Simulation summary

Task: estimate the DFT (PBEsol) result for trigonal In6P5N in P31m.
Answer: enthalpy of formation -0.13 eV/atom